When LiNbO3 (lithium niobate) in P4mm (+2.25% shear strain between [001] and [110]) is calculated with revPBE (remark: doubtful: it relaxed to a cell whose proportions differ from the given one's by over 8%), the strain-induced change in total energy is 0.444 meV/atom and the τ is 0.471 GPa.
We ran PBEsol on Ru2Rh3Co3 in P3m1 and found that its volume per atom is 13 Å³/atom.